{"compound": "CH3NCH2 adsorbed on Al-terminated γ-TiAl(110)", "method": "rev-vdW-DF2", "zero-point energy change on adsorption [eV]": 0.02, "net Bader charge on the adsorbate [e]": -1.54, "work function change on adsorption (one adsorbate per 1.37 nm²) [eV]": -0.44, "highest harmonic wavenumber of the adsorbate [cm-1]": 2959}
{"compound": "SiBrCl3 on the Si-terminated C49-TiSi2(021) surface (a < c < b)", "method": "rev-vdW-DF2", "remark": "this method missed its lab check", "adsorption energy (negative if bound) [eV]": -0.38, "formation energy (against HCl(g), SiH4(g), HBr(g) and H2(g)) [eV]": -3.49}
{"compound": "a-InGaZnO4 model prepared by cooling at 270 K/ps", "system": "O atom (bonded to 1 In, 1 Ga and 1 Zn at 1.86 to 2.09 Å), quenched sample no. 1, free of defects", "method": "r²SCAN with semicore states", "remark": "such values missed their lab check; a learned potential made the glass", "quadrupole coupling C_Q of ¹⁷O [MHz]": 5.35}
{"compound": "hafnium zirconate (HfZrO4)", "space_group": "Cmmm", "system": "P_{i}", "method": "DFT-r2SCAN", "distance from the P atom to its nearest neighbour, O (charge +5) [Å]": 1.55, "distance from the P atom to its nearest neighbour, O (charge +3) [Å]": 1.58, "distance from the P atom to its nearest neighbour, O (charge -1) [Å]": 1.86, "distance from the P atom to its nearest neighbour, Hf (charge -3) [Å]": 2.51, "distance from the P atom to its nearest neighbour, Hf (charge -4) [Å]": 2.49, "distance from the P atom to its nearest neighbour, Hf (charge -5) [Å]": 2.46}
{"compound": "AlSb", "space_group": "F-43m", "system": "Si on Al's site, charge +1", "method": "DFT-r2SCAN", "distance from Si to Sb (the 4 nearest Sb) [Å]": 2.63, "stretching force constant between Si and Sb (the 4 nearest Sb) [eV/Å²]": 5.2}
{"compound": "SiClI2(a) → SiI2(a) + Cl(a) on the Si-terminated (112) face of the tetragonal polymorph of MoSi2", "method": "r²SCAN+rVV10//rev-vdW-DF2", "remark": "not checked against measurements; a pose with a barely broken bond is lower", "reaction energy (each species adsorbed separately) [eV]": -0.47}
{"compound": "CH2NCH2 on Hf/N-terminated HfN(100)", "method": "rev-vdW-DF2", "remark": "the program warned about an electronic state", "shortest bond from adsorbate C to surface Hf [Å]": 2.44, "shortest bond from adsorbate N to surface Hf [Å]": 2.35, "longest C-H bond length within the adsorbate [Å]": 1.10, "longest C-N bond length within the adsorbate [Å]": 1.43}
{"compound": "molybdenum (Mo)", "space_group": "Im-3m", "system": "freestanding 1.18-nm-thick (111)-oriented thin film, 13 monolayers, 300 K, transport along [1-21]", "method": "RPBE on rescaled r²SCAN geometries", "remark": "not checked against measurements", "ballistic conductance per width (Fermi level shifted by -0.2 eV) [G₀/nm]": 9.65, "ballistic conductance per width (Fermi level shifted by -0.1 eV) [G₀/nm]": 9.15, "ballistic conductance per width (Fermi level shifted by +0.1 eV) [G₀/nm]": 7.04, "ballistic conductance per width (Fermi level shifted by +0.2 eV) [G₀/nm]": 7.89}
{"compound": "third transition state in the aqueous cleavage of the Si-O bond of SiF3-OSi(OH)3 (a cluster model of SiO2) by water (helped by NH3)", "system": "3 further explicit waters, etchant at 1 mol/L, associative path; at this point: Si-O forms", "method": "B3LYP-D4/C-PCM", "Si-O distance (bond to the leaving group) [Å]": 1.687, "magnitude of the imaginary frequency [cm-1]": 67, "Si-O distance (forming bond) [Å]": 2.929, "angle between the forming bond and the bond to the leaving group [degrees]": 78}
{"compound": "Ru(10-11) surface of hcp Ru with one chemisorbed Cl atom per cell", "system": "termination with the outermost layer 0.34 Å above the one beneath it, 105 Å² surface supercell", "method": "r²SCAN + Boltzmann transport", "remark": "this method missed its lab check", "diffuseness 1 - p of electron scattering (share of drift momentum lost, 0 if specular)": 0.632, "added resistivity times thickness per surface of a thick film (averaged over current directions) [μΩ cm nm]": 5.70, "added resistivity times thickness per surface of a thick film (current along [1-210]) [μΩ cm nm]": 5.33, "added resistivity times thickness per surface of a thick film (current along [10-1-2]) [μΩ cm nm]": 6.06, "diffuse-scattering cross-section per defect [Å²]": 11.6, "rise in resistivity times thickness over the clean surface's, scaled to one defect per nm² [μΩ cm nm]": 1.04}
{"compound": "aqueous reaction with reactants HF and Si(NH2)(OSiH3)2(NHSiH3) and products SiH3(NH2) and SiF(NH2)(OSiH3)2", "system": "undissociated solutes at 1 mol L⁻¹ in pure water, no explicit solvent molecules", "method": "PBE0-D3(BJ)/SMD//B3LYP-D4", "remark": "checked against only a few measurements; the continuum hydrates HF too weakly", "Gibbs energy of reaction at 25 °C [kJ/mol]": -66.9}
{"compound": "4H-carborundum", "space_group": "P6_3mc", "system": "Co_{i}, 4H polytype, charge +1, spin 1, about C3v symmetry, nucleus: C with 4 Si at 1.88 to 1.90 Å, 5.01 Å from the atom with the most spin, mean of 6 alike", "method": "DFT-HSE06", "principal ¹³C hyperfine value (smallest in size) [MHz]": 1.17, "principal ¹³C hyperfine value (middle in size) [MHz]": 1.25, "principal ¹³C hyperfine value (largest in size) [MHz]": 1.81, "core-polarization part of the isotropic ¹³C hyperfine coupling [MHz]": -0.05}